Computed values

compound, system, functional, remark, standard Gibbs energy change at 25 °C [kJ/mol]
"aqueous conversion of [Pb(OH)(H2O)4]⁺ (roughly square pyramidal, singlet) to [Pb(OH)(H2O)]⁺ (bent, singlet)", stoichiometry completed with H₂O(l), LC-ωPBE-D3(BJ)/SMD//B3LYP-D4 with no outer waters, not checked against measurements, -10.0